We ran vdW-DF-cx on calcium thallium tantalum oxide (Ca2TlTaO6) (space group P4/mmm) (on the lattice of Ca2InTaO6) and found that its theoretical Eg is 0.00 eV.

When ordered Mg0.5Zn0.5Se (space group R3m) (at 3 GPa) is calculated with PBEsol+D3(BJ), the V/N is 22.4 A^3/atom.